At the GGA-PBE level, a two-dimensional structure of monoclinic MnPtS₄ [P2/m, no. 10] (1 layer) shows a maximum local spin moment of 2.913 μB.
At the GGA-PBE level, Cd incorporated on the Bi sublattice (6-fold site) in rhombohedral LaBi₂FeO₆ [R3, no. 146] (1 in 6) shows a maximum local spin moment of 4.003 μB.